Formula & Symmetry & Functional & E_form [eV atom⁻¹] \\
\hline
Nb7Ge & No. 200 & hybrid DFT (HSE06) & -0.21 \\
Ga5N4As & No. 119 & DFT (PBEsol) & -0.34 \\
Al2Cu2Pd2TiTa & No. 115 & MS-PBEl & -0.49 \\
Ti2BaCaO6 & No. 38 & DFT (LDA) & -3.47 \\